Computed values

DFT-PBE predicts that an ultrathin sheet of Bi5SbS9 has a length of lattice vector a of 6.988 Å, a mean nearest-neighbour distance of 2.747 Å, a thickness excluding van der Waals radii of 6.624 Å, a minimum first-shell distance around Sb of 2.586 Å and a distance from antimony to the furthest atom in its first coordination sphere of 2.586 Å.